Computed values

HgMo$_{2}$Ti$_{4}$Sb (space group Pmmm, no. 47) | r2SCAN | net magnetic moment: 0.0 μB/atom
LiCdO$_{3}$H$_{3}$ (space group R3c, no. 161) | r²SCAN+D4 | net magnetic moment: 0.0 μB/atom
BeNiSi (space group F$\bar{4}$3m, no. 216) | r2SCAN | net magnetic moment: 0.0 μB/atom
BiTlSe$_{2}$ (space group R3m, no. 160) | r²SCAN+rVV10 | net magnetic moment: 0.0 μB/atom